Compound; System; Theory; Ta–I distance (bond broken in the reaction) [angstrom]; Mayer bond order (MBO) of the Ta–I bond cleaved during the reaction; H–N distance (bond broken in the reaction) [angstrom]; Mayer bond order (MBO) of the H–N bond cleaved during the reaction; Ta-N bond distance (bond that forms during the reaction) [angstrom]; MBO of the Ta–N bond that forms in the reaction
protolysis transition state (TaI5 + HN(CH3)2 → Ta(N(CH3)2)I4 + HI, gas phase); singlet path, step 2 of 2; ωB97X-D3(BJ); 4.36; 0.09; 1.43; 0.24; 2.07; 0.90